First-principles data

| Formula | Symmetry | Case | Theory | Remark | Result |
|---|---|---|---|---|---|
| Al2CdS3Se | #1 | neutral Al interstitial (Al_i), pure-element reservoirs, 35-atom supercell | DFT-PBEsol | - | formation energy 2.76 eV |
| SrCa3Sn4O12 | Pm | Al substituting for Sn (site 2 of 2), 1 in 8 | DFT-HSE06 | doubtful: it includes the strain energy of another functional's geometry | substitution energy -0.83 eV |
| Ni4Cu3Al7 | Amm2 | Zn substituting for Ni (site 3 of 4), 12.5% Zn | HSEsol | - | density of states within about 0.4 eV of the Fermi level 0.200 states/eV per atom |
| Mo8Ta3 | #12 | W at the Ta position (WTa) (site 2 of 2), substituted fraction x = 1/9 | DFT-PBEsol | - | substitution energy 0.41 eV |